WC run on SnGeTe₄, sheet finished: work function = 5.12 eV
PBE+SOC run on PtSeTe, sheet, under an in-plane biaxial strain of +0.5% (remark: doubtful) finished: work function = 4.91 eV